Task: estimate the PBEsol+SOC result for TaNb2Si3C6 (space group P3m1).
Answer: DOS within ~0.4 eV of E_F 0.323 states/eV per atom

Q: What does PBEsol+SOC give for Pr2Sn2O5S2 (space group I4/mmm) (on the lattice of Pr2Ti2O5S2)?
A: The DOS within ~0.4 eV of E_F is 1.091 states/eV per atom, the maximum local spin moment is 1.793 μB and the maximum absolute local orbital moment is 1.651 μB.